the gas-phase dissociation HfCp(NH2)2⁺ → HfCp(NH2)⁺ + NH2 was studied in ωB97M-V//ωB97X-D3(BJ) (remark: not checked against measurements), where its energy of dissociation at 0 K equals 4.88 eV.
Within PBEsol + non-self-consistent spin-orbit coupling on rescaled r2SCAN geometries, a free-standing 2.16 nm thick (0001) film of TaN [P-6m2] (15 atomic layers, both faces Ta-terminated, 300 K, current along [11-20]) (remark: not checked against measurements; functionals differ widely on its moments) is found to have a G$_{ball}$/W (ΔE$_F$ = -0.2 eV) of 10.6 G₀/nm, a G$_{ball}$/W (ΔE$_F$ = -0.1 eV) of 9.64 G₀/nm, a G$_{ball}$/W (ΔE$_F$ = +0.1 eV) of 6.88 G₀/nm and a G$_{ball}$/W (ΔE$_F$ = +0.2 eV) of 5.70 G₀/nm.
an unsupported (110) slab of rutile TiO$_2$ (space group P42/mnm) containing 3 cation layers (bare surfaces) was studied in PBEsol on r2SCAN+rVV10 geometries (remark: not checked against measurements), where its specific surface energy (mean of both faces) equals 0.85 J/m^2 and its magnitude of the vacuum-level step across the film equals 0.00 eV.
The reaction Ru(tmm)(CO)3 → Ru(tmm)(CO)2* + CO (Ru(tmm)(CO)3 = tricarbonyl(trimethylenemethane)ruthenium) at a full inhibitor layer of 3-hexyne (bound by hexyne + H* → C6H11*; 2.8 per nm²) on Cu$_2$O(100) model of the Cu native oxide, with 5.6 bridging OH sites per nm² (simulation cell cross-section 1.43 nm²) was studied in optB88-vdW//r2SCAN+rVV10 (remark: not checked against measurements), where its E(adsorbed products) − E(separated reactants) equals 2.08 eV.
gaseous BCl3(OMe2)⁻ (doublet, in loosely held pieces, anion of: trichloro(dimethyl ether)boron) was studied in ωB97X-D3(BJ), where its minimum internuclear distance r$_{min}$(B–Cl) equals 1.865 Å and its B–O separation equals 1.413 Å.
Hf$_{0.5}$Zr$_{0.5}$O$_2$:C (Pca2₁, C on 6.25% of cation sites) (zero stress, single Hf$_{15}$Zr$_{15}$C$_2$O$_{64}$ SQS, homogeneous polarization switching via the tetragonal phase) was studied in LDA (remark: not checked against measurements; the tetragonal structure is distorted), where its ferroelectric switching barrier equals 137.6 meV per formula unit, its ΔE(reversed − initial), same dopant site occupancy equals -1.5 meV per formula unit and its spontaneous polarization P$_s$ (half the switched charge along c) equals 52.4 μC cm⁻².
Ca on Ga's site next to a vacancy of N in wurtzite GaN [P63mc] (net spin 0 μB at charge +2 and 1 μB at charge +1) was studied in DD-r2SCAN (remark: such barriers missed their lab check, and real ones can be far lower), where its Marcus activation energy for electron capture by the defect in charge state +2 equals 0.84 eV, its classical thermal barrier for hole capture from the 1D configuration-coordinate model, starting charge state +1 equals 0.02 eV and its Marcus hole-capture barrier, q = +1 equals 0.01 eV.
the gas-phase dissociative electron attachment e⁻ + TaOI2 → TaOI⁻ + I was studied in PBE0-D3(BJ)//ωB97X-D3(BJ) (remark: not checked against measurements; includes a large, rough spin-orbit shift), where its thermodynamic threshold (T = 0 K) equals 1.99 eV.
Within PBEsol, polar orthorhombic (Pca21) ZrO2 with Al on 6.25% of the cation sites and compensating vacancies on 1.56% of the O sites ((001) film at -1% biaxial strain, one quasi-random Zr30Al2O63 cell, single domain, axis 1 the long one and 3 along the polarization as counted from fluorite) (remark: not checked against measurements) is found to have a piezoelectric modulus e$_{33}$ of -1.01 C/m², a piezoelectric modulus e$_{31}$ of -0.82 C/m², a piezoelectric modulus e$_{32}$ of -1.83 C/m², a piezoelectric modulus e$_{15}$ of -0.17 C/m² and a piezoelectric modulus e$_{24}$ of 1.09 C/m².
Within PBEsol + defect scattering theory, Mo5Si3 [I4/mcm] (remark: not checked against measurements) is found to have a Δρ₀ per at% excess Mo, with Mo substituting on the 8h Si sublattice, dilute limit of 58.5 μΩ cm.
Within r2SCAN, B trapped at a vacancy of Ti in TiC [Fm$\bar{3}$m, no. 225] (B next to 4 C, host C displaced off the lattice sites, including the vacancy's formation, B taken from B2H6 with release of H2, removed Ti referred to the pure element) (remark: not checked against measurements) is found to have an E$_{sol}$ (no ZPE) of 5.52 eV and an E$_{sol}$ (with ZPE) of 5.19 eV.
Within PBEsol, the 180° domain wall on (100) in tetragonal PbTiO3 (at +2% biaxial strain across the polar axis) (remark: the same calculation in r2SCAN+rVV10 missed its lab check) is found to have a wall width 2ξ of a tanh profile of 4.2 Å.
Al-site Mo in Y$_3$Al$_5$O$_{12}$ garnet (substitutional site 16a, coordination number 6 with O ligands, mean bond length at the site 1.92 Å) was studied in r2SCAN with HSE06 band edges (remark: such peaks were too low in GaN), where its emission maximum assuming radiative electron capture by a center of charge +2 equals 2.59 eV.
Within HSE06 ΔSCF on r2SCAN+rVV10 geometries, a C atom (bonded to H, N and C; one of 2 alike) of intact adsorbed pyridine on bare GaAs(110) surface (adsorption density 0.74 nm⁻²) (remark: not checked against measurements; less sure, as electrons probably drifted into a level that the hole pulls down) is found to have a core-level C 1s binding-energy shift (relative to C bonded to H, N and C in gaseous pyridine) of -0.28 eV.
a single Mo adatom on Ru(0001) with a quarter monolayer of S was studied in r2SCAN+rVV10 (remark: the added element's arrangement is assumed), where its distance to the closest Ru atom at the transition state for the easiest surface hop equals 2.21 Å, its perpendicular height at the transition state for the most favourable hop, referenced to the clean surface's highest atom equals 0.16 Å, its Bader charge at the saddle point of the lowest-barrier hop equals 0.70 e and its magnitude of the Hirshfeld atomic spin population N↑ − N↓ of the adatom at the easiest hop's saddle point equals 0.00 Bohr magnetons.
Within LAK on r2SCAN geometries, an In atom (bonded to 5 O; 2.78 Å from the defect) at an O vacancy holding one H (charge -1; as H on metal; the missing O was bonded to 1 In, 1 Ga and 1 Zn; nearest metals Zn at 1.8 Å, In at 1.8 Å, In at 2.8 Å, In at 2.9 Å and Ga at 3.1 Å) in amorphous In-Ga-Zn-O (In:Ga:Zn = 4:2:3) (remark: such values missed their lab check, which had only other elements; a learned potential made the glass; metals trap two of the electrons, and in HSE06 such forms are almost never as stable as charge +1) is found to have a QCC C_Q for In-115 of 347 MHz.
Within scalar-relativistic LDA, the Al + Ir system (two neutral atoms in free space) (lowest-energy electronic solution found, head-on encounter, energy as E$_{CM}$) (remark: not checked against measurements) is found to have an apsis of the collision at 300 eV of 0.789 Å, an apsis of the collision at 1000 eV of 0.559 Å and an apsis of the collision at 3000 eV of 0.390 Å.
An O atom (bonded to 3 Ga; 3.00 Å from the defect) at an O vacancy holding one H (charge +1; as H on metal; the missing O was bonded to 2 In, 1 Ga and 1 Zn; nearest metals In at 2.1 Å, Zn at 2.2 Å, Ga at 2.2 Å, In at 2.8 Å and Ga at 3.3 Å) in a-InGaZnO$_4$ obtained at a quenching rate of 3 K ps⁻¹ was studied in HSE06 on r2SCAN geometries (remark: such values missed their lab check; a learned potential made the glass; includes a lasting rearrangement of the glass), where its ¹⁷O quadrupole coupling constant (C_Q) equals 3.62 MHz.
BaPtP [P2$_1$3, no. 198] (r2SCAN-optimized geometry) was studied in LAK + Boltzmann transport with a constant relaxation time (remark: the same calculation in r2SCAN missed its lab check on Hall coefficients for a constant mean free path; the mean Hall coefficient's sign depends on the scattering that is assumed), where its ordinary low-field Hall coefficient R$_H$ at 295 K (negative for electrons) equals -7.38 ×10⁻¹⁰ m³/C.
Within one-shot HSE06 on r2SCAN+rVV10 orbitals and geometries, a substrate-free ZrO$_2$ film 6 cation layers thick, cut parallel to the (101) plane of the tetragonal P42/nmc crystal (indexed on a 3.6 × 3.6 × 5.2 Å cell, bare, doped with 1 La for Zr and 1 interstitial H per 45 Å² cell, dopants in the middle layers) (remark: not checked against measurements) is found to have a solution energy E$_{sol}$ referenced to h-La$_2$O$_3$, H$_2$O and m-ZrO$_2$ of 0.276 eV per La.
A N interstitial in beta-Si$_3$N$_4$ (charge +2, spin 1/2, about Cs symmetry, nucleus: Si with 4 N at 1.67 to 1.94 Å, 2.68 Å from the atom with the most spin) was studied in r2SCAN on HSE06 geometries (remark: the isotropic part lacks core polarization), where its ²⁹Si isotropic hyperfine coupling constant equals -46.2 MHz and its ²⁹Si anisotropic HFCC A$_{aniso}$ (A∥ = A$_{iso}$ + 2A_aniso) equals -7.29 MHz.
Within PBEsol, LiIr [P-6m2] (remark: not checked against measurements) is found to have a ρ₀λ product along a (constant mean free path approximation) of 5.30 ×10⁻¹⁶ Ω m², a (ρ₀λ)_c, constant mean free path of 888 ×10⁻¹⁶ Ω m² and a ρλ averaged over directions at constant λ of 7.92 ×10⁻¹⁶ Ω m².
The etch reaction NiCl2(s) + 2 H2O(g) → Ni(OH)2(g) + 2 HCl(g) of bulk solid NiCl$_2$ [R-3m] was studied in HSE06-D3(BJ)//r2SCAN+rVV10 (remark: only r2SCAN+rVV10 has a lab check's verdict), where its overall reaction energy, normalised to the number of atoms removed equals 4.33 eV.
the gas-phase reaction Sc(MeCp)3 → Sc(cyclo[C(CH2)CHCHCHCH])(MeCp) + cyclo[C(CH3)CHCH2CHCH] was studied in transition-state theory on CCSD(T)//PBE0-D3(BJ) with Lindemann falloff (remark: the same calculation in ωB97M-V missed its lab check on main-group rates; the saddle lies below the separated products; a bond opens before this saddle, over an unknown barrier), where its log10 of an upper bound on the rate constant in s⁻¹ at 300 °C, in 100 Pa of N$_2$ equals -4.1.